Computed values

KCs3I4 in Cmmm, on the lattice of KTl3I4
functional: r2SCAN-L
calculated minimum vertical band gap: 4.264 eV

Ti3TaAl2C2 in P3m1
functional: PBEsol
volume: 13.7 Å³ per atom

Pd7Ni in Fm-3m, spins alternating (111) planes
functional: PBEsol
remark: doubtful
net spin moment: 0.00 μ_B/atom

NbMoCu2Al4 in C2
functional: MACE-MPA-0 (machine-learned potential)
bulk modulus B: 147 GPa